compound & symmetry & system & method & remark & result \\
\hline
Ni$_2$PtCo & No. 123 & - & r²SCAN & - & density of states N(E) averaged over approximately E$_F$ ± 0.2 eV 0.910 states/eV per atom; ⟨v$_F$⟩ 3.272 10⁵ m/s; spin polarization P close to the Fermi level -66.74 %; maximum site-projected spin moment 2.101 Bohr magnetons \\
In$_2$Sb$_2$S$_3$Te$_3$ & No. 166 & - & rVV10 & doubtful & density of states N(E) averaged over approximately E$_F$ ± 0.2 eV 0.310 states/eV per atom \\
YNiGe2 & R-3m & - & r²SCAN & - & density of states N(E) averaged over approximately E$_F$ ± 0.2 eV 0.294 states/eV per atom; ⟨v$_F$⟩ 6.492 10⁵ m/s; orientationally averaged unscreened plasma frequency 4.497 eV; intraband plasma frequency ω$_p$ (E ∥ ab) 4.445 eV; c-axis unscreened plasma energy 4.598 eV; directionally averaged resistivity–mean free path product 17.61 10⁻¹⁶ Ω m² \\
InAl & C2/m & - & WC & - & density of states N(E) averaged over approximately E$_F$ ± 0.2 eV 0.426 states/eV per atom; ⟨v$_F$⟩ 13.87 10⁵ m/s; orientationally averaged unscreened plasma frequency 11.50 eV; directionally averaged resistivity–mean free path product 5.966 10⁻¹⁶ Ω m² \\
Ti$_2$VW & No. 225 & - & r²SCAN+D3(BJ) & - & density of states N(E) averaged over approximately E$_F$ ± 0.2 eV 1.083 states/eV per atom; ⟨v$_F$⟩ 3.595 10⁵ m/s; spin polarization P close to the Fermi level 1.01 %; maximum site-projected spin moment 2.116 Bohr magnetons \\
Ti3Mo2Pd & P4/mmm & - & WC & - & density of states N(E) averaged over approximately E$_F$ ± 0.2 eV 1.045 states/eV per atom \\
Mg$_2$PdSi$_2$ & No. 127 & - & mBEEF & - & density of states N(E) averaged over approximately E$_F$ ± 0.2 eV 0.273 states/eV per atom \\
V4N2AsSb & P-6m2 & on the lattice of Ti4N2AsSb & PBEsol & - & density of states N(E) averaged over approximately E$_F$ ± 0.2 eV 1.075 states/eV per atom \\